Compound & Symmetry & Theory & Total magnetic moment per atom [Bohr magnetons per atom] \\
\hline
HfCa2O4 & #61 & DFT-r2SCAN & 0.00 \\